compound & system & functional & shortest Mo–O bond length [Å] & longest Mo–O bond length [Å] & shortest Mo–Cl bond length [Å] & longest Mo–Cl bond length [Å] & Mo–O(surf) bond length [Å] & height h above the top non-H atom of the adsorbate-free slab [Å] \\
\hline
monoclinic HfO₂(001) hydroxylated to 7.6 bridged OH groups/nm² & Mo atom (bonded to 2 O and 2 Cl, and to O of the surface) of intact adsorbed MoO2Cl2, coverage 0.95 per nm² & r²SCAN+rVV10 & 1.68 & 1.75 & 2.28 & 2.61 & 1.92 & 1.6 \\